Computed values

Ge2 Ir1 Zr1 (No. 71) was studied in r²SCAN, where its partial DOS of Zr 4d states at EF per eV and Zr atom equals 0.58, its partial DOS of Ir 5d states at EF per eV and Ir atom equals 0.24, its partial DOS of Ge 4s states at EF per eV and Ge atom equals 0.021 and its partial DOS of Ge 4p states at EF per eV and Ge atom equals 0.15.
Within r²SCAN, N2 Nb1 O1 Y1 (No. 26) is found to have an energy spacing of the two uppermost valence bands of 0.07 eV.